Simulation summary

DFT (r2SCAN) gives the (101) surface of SrCu2Si2 (I4/mmm) a work function of 2.30 eV. r2SCAN+rVV10 gives the NaBC (0001) surface (P6₃/mmc) a work function of 3.05 eV. DFT (r2SCAN) predicts that the Os₂Ta₃ (1 1 0) surface (I4/mmm) has a work function of 4.58 eV. DFT (r2SCAN) gives the ordered AuIn₀.₅Al₀.₅ (1 1 2̄) surface (P2₁/m) a work function of 4.38 eV. DFT (r2SCAN) gives the V₅GeSi₂ (1 5 1) surface (Fmmm) a work function of 4.17 eV. r2SCAN+rVV10 predicts that the InPtMg (0 1 3) surface (Pnma) has a work function of 4.32 eV. r2SCAN+rVV10 gives the SnPdSe₂ (2 0 1̄) surface (C2/m) a work function of 4.47 eV. DFT (r2SCAN) predicts that the RuWTa₂ (1 1 0) surface (Fm3̄m) has a work function of 4.71 eV.